1. Al2SeO6 [P42/mnm]: r²SCAN+rVV10 magnetic moment per atom 0.00 μB/atom
2. S4Sc2Y [C2/m, No. 12]: r2SCAN ⟨γ⟩_Wulff 0.57 J/m2, Wulff area fraction of the main facet family 59 %, flatness of the equilibrium crystal shape 1.151, elongation of the Wulff shape 1.01, Wulff crystal sphericity 0.84, formation energy ΔEf for a 5 nm crystallite -2.163 eV per atom
3. Zr18Al18C30Cl [P31m], no spin: r2SCAN mass per unit volume 4.66 g/cc, cohesive energy 6.55 eV per atom, total density of states (TDOS) at EF 0.124 per eV per atom
4. Hf3SnO8 [P-1]: HSE06 theoretical bandgap energy 5.05 eV